Calculated properties

Be4ZnSiC4 (P-4m2) | DFT (r2SCAN) | V/N: 8.8 Å³/atom